Task: estimate the RPBE//rev-vdW-DF2 result for the reaction Al(C2H5)(Cp)* → Al(Cp)* + C2H5* on Al/Cu-terminated θ-CuAl2(101) (remark: this method puts whole depositions too far uphill).
Answer: reaction energy with each species adsorbed separately -0.48 eV

Q: What does HSE give for the Ar interstitial in cubic La₂O₃ (remark: the carriers may be the host's own; a lower state may be missing; a further charge may be stable; this method missed its lab check)?
A: The lower end of the stable charge-state range is -1 e.

Task: estimate the r2SCAN+rVV10 result for HfO₂:N,H in the polar Pca21 orthorhombic phase, 3.12% N and 3.12% H anion-site substitution (σ = 0, Hf₃₂O₆₀N₂H₂ supercell).
Answer: mean static dielectric constant at fixed strain 20.7, static k value along the long a-axis at fixed strain 18.7, strain-clamped static dielectric constant εbb 21.7 and polar-axis (c) static dielectric constant, strain-clamped 21.8

Task: estimate the r²SCAN result for an O atom (bonded to 2 Ga and 1 Zn; 3.48 Å from the defect) at an O vacancy holding one H (charge +1; as H on metal; the missing O was bonded to 2 Ga and 2 Zn; nearest metals Zn at 1.7 Å, Ga at 1.9 Å, Ga at 2.3 Å, Zn at 2.4 Å and Ga at 3.4 Å) in non-crystalline In–Ga–Zn oxide with [In]:[Ga]:[Zn] = 1:3:2 (remark: such values missed their lab check; a learned potential made the glass).
Answer: ¹⁷O NMR quadrupolar coupling parameter C_Q 3.25 MHz and EFG asymmetry parameter η 0.79

Task: estimate the harmonic transition-state theory on RPBE//rev-vdW-DF2 result for Hf(NH₂)Br₃* → Hf(NH₂)Br₂* + Br* on Hf/N-terminated HfN(100).
Answer: log₁₀ of the forward rate constant kf (s⁻¹) at 200 °C 3.8, log₁₀ of the forward rate constant kf (s⁻¹) at 300 °C 5.4, log₁₀ of the forward rate constant kf (s⁻¹) at 400 °C 6.5 and log10(k_rev/s⁻¹) at 300 °C, per site at unit coverages 8.5

Task: estimate the r²SCAN result for an O atom (bonded to 2 In and 1 Ga; 2.52 Å from the defect) at an O vacancy (charge +2; the missing O was bonded to 2 In and 2 Ga; nearest metals Ga at 2.1 Å, In at 2.3 Å, Ga at 2.4 Å, In at 2.7 Å and Ga at 3.3 Å) in non-crystalline In–Ga–Zn oxide with [In]:[Ga]:[Zn] = 2:3:1 (remark: such values missed their lab check; a learned potential made the glass).
Answer: ¹⁷O NMR quadrupolar coupling parameter C_Q 4.99 MHz and EFG asymmetry parameter η 0.29

Task: estimate the HSE06 ΔSCF on r2SCAN+rVV10 geometries result for a surface C atom (bonded to 3 H, and to C of the adsorbate; 1.0 Å below the adsorbate-free surface's top heavy atom) beside reacted CH2 (turned into C2H5 (with CH3 from the slab, on Si)) on α-cristobalite SiO₂(101) with OSiMe3 and OH coverages of 2.4 and 2.4 nm⁻² (adsorbed at a surface density of 0.61 × 10¹⁴ per cm²) (remark: its lab check passed, but had no case like this; one of several forms of this termination; other products may be lower).
Answer: C 1s core-level binding energy (CLBE, from the surface's pre-adsorption vacuum level, aligned to one measured peak) 289.41 eV

Q: What does r2SCAN+rVV10 give for the etch reaction CuCl2(s) + dmpe(g) → CuCl2(dmpe)(g) (dmpe = 1,2-bis(dimethylphosphino)ethane) of bulk CuCl2 [C2/m]?
A: The energy of the overall reaction per atom removed is -0.35 eV.